DFT results

r2SCAN predicts that RuAlGa (No. 43) (remark: doubtful: two programs disagree under PBEsol) has a RuAl2–RuGa2 mixing energy (Fddd endmembers as reference) of -18.20 meV atom⁻¹.